Simulation summary

formula, method, remark, segregation energy from the energetically most favorable site in bulk tantalum (negative if exothermic) [eV]
N diffusion along the Σ11 (332)[1-10] symmetric tilt grain boundary in bcc Ta, RPBE, the same calculation in r2SCAN missed its lab check, -0.51